DFT results

C diffusion into the Mo(111) surface, 1.9 C/nm², most stable site at depth ≤ 2.15 Å → most stable site at 2.15–4.3 Å depth; BEEF-vdW + harmonic transition-state theory on rescaled rev-vdW-DF2 geometries and vibrations (remark: the same calculation in rev-vdW-DF2 missed its lab check); log10 k (k in s⁻¹) at 200 °C: -4.1; log10 k (k in s⁻¹) at 300 °C: -1.1; log10 k (k in s⁻¹) at 400 °C: 1.0